Computed values

Q: What does isotropic Eliashberg theory in r²SCAN give for Mo4TcGeB2 (space group I4/mcm)?
A: The superconducting transition temperature from isotropic Eliashberg theory is 15.8 K.

Task: estimate the Boltzmann equation in r²SCAN result for NaLa2Ga3GeAs4O2 (space group P21/m) (temperature: 300).
Answer: average lattice thermal conductivity at 300 K from the Boltzmann transport equation with r2SCAN 4.09 W/mK, lowest directional κL at 300 K (r2SCAN) 1.33 W/mK, lattice thermal conductivity anisotropy κ_max/κ_min at 300 K (r2SCAN) 4.3, mean fractional phonon linewidth ⟨Γ/ω⟩ at T = 300 K from r²SCAN 1.4 % and wave-like tunneling fraction of the lattice thermal conductivity at 300 K from the Boltzmann transport equation with r2SCAN 6.64 %

Task: estimate the r2SCAN result for Sc2InAl5 (space group P4/mmm).
Answer: ρ_calc 3.93 g cm⁻³, energy above the convex hull of competing phases 32 meV per atom, cohesive energy Ec 3.99 eV atom⁻¹ and density of states at the Fermi level 0.31 per eV per atom

Task: estimate the r2SCAN result for Ti4Be5Si3 (space group P2/m) (spin-orbit: if heavy).
Answer: minimum over directions of the phonon-limited resistivity ρ at 300 K (r2SCAN, with SOC correction if any) 14.43 μΩ·cm, resistivity along the most resistive direction divided by that along the least resistive (r²SCAN, any spin-orbit correction included) 2.03, phonon-limited resistivity at 77 K from the Ziman formula (r2SCAN, including any spin-orbit correction) 0.92 μΩ·cm, phonon-limited TCR at 300 K 0.453 % per K, electron transport relaxation time τtr at 300 K (Drude model, r2SCAN, incl. any SOC correction) 33.7 fs and bare plasma frequency from the r2SCAN functional, after any correction for spin-orbit effects 2.75 eV

Q: What does HSE06 give for Na16PtSn4Te12 (space group I23)?
A: The theoretical lowest direct bandgap is 1.24 eV and the ρ_calc is 4.17 g cm⁻³.

Q: What does r2SCAN give for InGaF6 (space group R-3)?
A: The ρ_calc is 4.77 g cm⁻³, the energy above the convex hull of competing phases is -6 meV per atom and the cohesive energy Ec is 4.17 eV atom⁻¹.

Task: estimate the HSE06 result for Bi2ZnO6 (space group P42/mnm).
Answer: mean atomic volume 12.7 A^3/atom

Task: estimate the r²SCAN+rVV10 result for As2TeS2 (space group P21/c).
Answer: K0 21 GPa

Q: What does r2SCAN give for La2Al3O6N (space group P-421m)?
A: The mean atomic volume is 13.7 A^3/atom.

Q: What does r²SCAN+U give for Li4WO5 (space group P-1)?
A: The enthalpy of formation is -2.37 eV atom⁻¹.

Task: estimate the PBEsol result for Ni2HgIn (space group Fm-3m).
Answer: K0 146 GPa

Q: What does r2SCAN give for the (013) surface of Co7ZnB4 (space group Amm2)?
A: The specific surface energy is 2.40 J m⁻².

Q: What does r2SCAN give for the Cs5Rb4AuO(010) surface (space group Cmcm)?
A: The work function is 2.03 eV.

Q: What does r²SCAN+rVV10 give for the (101) surface of Ba2BiF2 (space group I4/mmm)?
A: The work function is 3.24 eV.

Task: estimate the r2SCAN result for the (411) surface of Sn3As4 (space group P-43m) (remark: may be polar).
Answer: specific surface energy 0.59 J m⁻²

Task: estimate the r2SCAN result for TiNb2Al (space group P42/mmc).
Answer: enthalpy of formation -0.23 eV atom⁻¹

Q: What does r²SCAN+rVV10 give for GaAlSe3 (space group Cc)?
A: The modulus of rigidity is 24 GPa and the Young's modulus E is 60 GPa.

Task: estimate the r²SCAN+rVV10 result for Y3SbTe2 (space group Immm).
Answer: a-axis plasma frequency 4.68 eV, plasma frequency ωp along b 5.07 eV, plasma energy along the c direction 4.32 eV and max. eigenvalue of the ωp tensor 5.07 eV

Q: What does r2SCAN give for HfTiC2 (space group R-3m)?
A: The modulus of rigidity is 189 GPa and the Young's modulus E is 452 GPa.

Task: estimate the r²SCAN+rVV10 result for Sr4SiAs4 (space group P-43n).
Answer: a-axis lattice thermal conductivity at 300 K (r2SCAN, phonon BTE) 2.24 W/mK, lattice thermal conductivity along the b axis at 300 K (BTE, r2SCAN) 2.24 W/mK, r2SCAN BTE lattice thermal conductivity along c at 300 K 2.24 W/mK, MFP below which phonons contribute 50% of κ_lat at 300 K (r²SCAN, BTE) 67.4 nm, mean κ_lat at 300 K with no phonon–isotope scattering (r2SCAN phonon BTE) 2.24 W/mK and relative weight of four-phonon processes in the scattering of heat-conducting phonons at 300 K (r2SCAN Boltzmann transport) 3.0 %

Task: estimate the r²SCAN, for the best-conducting or the mean polarisation result for SrMg5 (space group P6/mmm).
Answer: lowest plasmon energy for the most conductive or the average polarisation 9.91 eV

Task: estimate the PBEsol result for the (10-10) surface of LiRh2Ga3 (space group P-3m1).
Answer: specific surface energy 1.28 J m⁻²

Task: estimate the r2SCAN result for yttrium zirconate pyrochlore.
Answer: net spin moment 0.00 μB/atom

Q: What does r2SCAN give for GaSiCN (space group P3m1)?
A: The mean atomic volume is 10.8 A^3/atom.